Simulation summary

At the RPBE level, an O vacancy close to the o-Hf0.5Zr0.5O2(100)/a-SiO2 heterointerface (0.7 Å into the orthorhombic Hf0.5Zr0.5O2 from interface 1, total charge 0, reaction: the O vacancy + H2 → 2 H on its cations) (remark: one path at one site in one model; the start was held apart, and is no minimum; the H2 is bound to the site; not checked against measurements) shows an initial-state energy relative to the isolated neutral site and gas-phase H2 of 0.99 eV.
According to RPBE, O vacancy in the vicinity of the a-In3GaZn2O8/a-HfO2 interface (0.5 Å into the amorphous In3GaZn2O8 from interface 1, total charge 0, reaction: the O vacancy + H2 → 2 H on its cations) (remark: one path at one site in one model; not checked against measurements) has an initial-state energy relative to the isolated neutral site and gas-phase H2 of 0.78 eV, an apparent activation energy relative to the separated neutral site and gas-phase H2 of 1.88 eV and a FS energy referenced to the separated reactants, neutral site and gas-phase H2 of 1.10 eV.
According to RPBE, O vacancy in the vicinity of the a-SiO2/a-HfO2 interface (5.5 Å into the amorphous HfO2 from interface 1, total charge 0, reaction: the O vacancy + H2 → 2 H on its cations) (remark: one path at one site in one model; not checked against measurements) has an initial-state energy relative to the isolated neutral site and gas-phase H2 of 0.77 eV, an apparent activation energy relative to the separated neutral site and gas-phase H2 of 0.82 eV and a FS energy referenced to the separated reactants, neutral site and gas-phase H2 of -1.27 eV.
At the HISS level, O vacancy in the vicinity of the a-InGaZnO4/a-Al2O3 interface (5.1 Å into the amorphous Al2O3 from interface 2, total charge 0, reaction: the O vacancy + H2 → 2 H on its cations) (remark: one path at one site in one model; not checked against measurements) shows an initial-state energy relative to the isolated neutral site and gas-phase H2 of 0.82 eV, an apparent activation energy relative to the separated neutral site and gas-phase H2 of 1.52 eV and a FS energy referenced to the separated reactants, neutral site and gas-phase H2 of -0.40 eV.
At the DFT-r2SCAN level, a regular Zn-O bond near the interface of amorphous Al2O3 on amorphous InGa3Zn2O8 (0.5 Å into the amorphous InGa3Zn2O8 from interface 2, total charge 0, reaction: Zn-O + H2 → Zn-H + H-O) (remark: one path at one site in one model; the H2 is bound to the site; the start is hardly a minimum; not checked against measurements) shows an initial-state energy relative to the isolated neutral site and gas-phase H2 of 1.15 eV.
At the r2SCAN+rVV10 level, missing O atom near the interface of a Si4O5N2 film on Si(001) (4.7 Å into the amorphous Si4O5N2 from interface 1, total charge 0, reaction: among the atoms of Si-Si + H2, a step that breaks H-H and forms Si-H and Si-H) (remark: one path at one site in one model; may include a change elsewhere in the stack; not checked against measurements) shows an initial-state energy relative to the isolated neutral site and gas-phase H2 of 0.01 eV and a FS energy referenced to the separated reactants, neutral site and gas-phase H2 of -2.56 eV.
According to HISS, O vacancy in the vicinity of the a-InGaZnO4/a-HfO2 interface (0.5 Å into the amorphous InGaZnO4 from interface 2, total charge 0, reaction: the O vacancy + H2 → 2 H on its cations) (remark: one path at one site in one model; the H2 is bound to the site; the reactants have a lower arrangement; not checked against measurements) has an initial-state energy relative to the isolated neutral site and gas-phase H2 of 1.26 eV.
At the HISS level, a regular Si-Si bond near the SiO2/Si(001) interface (model 3) (1.6 Å into the Si from interface 1, total charge 0, reaction: Si-Si + H2 → Si-H + H-Si) (remark: one path at one site in one model; the reactants have a lower arrangement; not checked against measurements) shows an initial-state energy relative to the isolated neutral site and gas-phase H2 of 0.81 eV.
According to r2SCAN+rVV10, a vacant O site near the interface of the HfO2/SiO2 stack on the (110) face of Si (0.5 Å into the amorphous SiO2 from interface 1, the upper (110) face of Si against SiO2, total charge 0, reaction: Si-Si + H2 → Si-H + H-Si) (remark: one path at one site in one model; not checked against measurements) has an initial-state energy relative to the isolated neutral site and gas-phase H2 of 0.72 eV, an apparent activation energy relative to the separated neutral site and gas-phase H2 of 1.89 eV and a FS energy referenced to the separated reactants, neutral site and gas-phase H2 of 0.01 eV.
At the DFT-HSE06 level, an O vacancy near the interface of amorphous Al2O3 on amorphous In3GaZn2O8 (1.3 Å into the amorphous In3GaZn2O8 from interface 1, total charge 0, reaction: the O vacancy + H2 → 2 H on its cations) (remark: one path at one site in one model; an end point may not be fully relaxed; not checked against measurements) shows an initial-state energy relative to the isolated neutral site and gas-phase H2 of 0.35 eV, an apparent activation energy relative to the separated neutral site and gas-phase H2 of 0.97 eV and a FS energy referenced to the separated reactants, neutral site and gas-phase H2 of -0.45 eV.
According to HISS, O vacancy in the vicinity of the a-InGaZnO4/a-SiO2 interface (0.8 Å into the amorphous InGaZnO4 from interface 1, total charge 0, reaction: among the atoms of the O vacancy + H2, a step that breaks Ga-H, In-O, In-O, In-Si and O-H and forms Ga-H, In-O, In-O and Si-H) (remark: one path at one site in one model; not checked against measurements) has an initial-state energy relative to the isolated neutral site and gas-phase H2 of -0.47 eV and a FS energy referenced to the separated reactants, neutral site and gas-phase H2 of -0.81 eV.
At the RPBE level, a regular Ga-O bond near the interface of amorphous HfO2 on amorphous InGa3Zn2O8 (1.6 Å into the amorphous InGa3Zn2O8 from interface 2, total charge 0, reaction: among the atoms of Ga-O + H2, a step that breaks Ga-O, In-O, In-O, Hf-O, Hf-H and H-H and forms In-H, O-Hf and O-H) (remark: one path at one site in one model; the reactants have a lower arrangement; not checked against measurements) shows an initial-state energy relative to the isolated neutral site and gas-phase H2 of 1.38 eV.
At the DFT-r2SCAN level, a regular Si-O bond near the interface of SiO2 on Si0.75Ge0.25(001) strained to Si (0.8 Å into the amorphous SiO2 from interface 1, total charge 0, reaction: Si-O + H2 → Si-H + H-O) (remark: one path at one site in one model; not checked against measurements) shows an initial-state energy relative to the isolated neutral site and gas-phase H2 of -0.03 eV, an apparent activation energy relative to the separated neutral site and gas-phase H2 of 3.04 eV and a FS energy referenced to the separated reactants, neutral site and gas-phase H2 of 2.36 eV.
According to DFT-r2SCAN, O vacancy in the vicinity of the a-Al2O3/a-HfO2 interface (0.1 Å into the amorphous Al2O3 from interface 1, total charge 0, reaction: the O vacancy + H2 → 2 H on its cations) (remark: one path at one site in one model; not checked against measurements) has an initial-state energy relative to the isolated neutral site and gas-phase H2 of -0.29 eV and a FS energy referenced to the separated reactants, neutral site and gas-phase H2 of -1.48 eV.
At the DFT-r2SCAN level, an O vacancy near the interface of SiO2 on the polar faces of GaN (0.7 Å into the amorphous SiO2 from interface 1, the Ga face, (0001), of GaN against SiO2, total charge 0, reaction: the O vacancy + H2 → 2 H on its cations) (remark: one path at one site in one model; not checked against measurements) shows an initial-state energy relative to the isolated neutral site and gas-phase H2 of -0.03 eV, an apparent activation energy relative to the separated neutral site and gas-phase H2 of 0.31 eV and a FS energy referenced to the separated reactants, neutral site and gas-phase H2 of -1.37 eV.
At the RPBE level, an oxygen vacancy near the a-SiO2/β-Ga2O3(-201) interface (1.0 Å into the β-Ga2O3 from interface 1, total charge 0, reaction: the O vacancy + H2 → 2 H on its cations) (remark: one path at one site in one model; a lower spin state wasn't relaxed; not checked against measurements) shows an initial-state energy relative to the isolated neutral site and gas-phase H2 of 2.36 eV and a FS energy referenced to the separated reactants, neutral site and gas-phase H2 of -0.53 eV.